First-principles data

With r2SCAN+U, we obtain for VSi2O6 in Pbca a site moments (V) of 0.78 μB.
With r2SCAN+rVV10, we obtain for Pd2CrSe6 in C2/m, No. 12 a site moments (Cr) of 2.80 μB.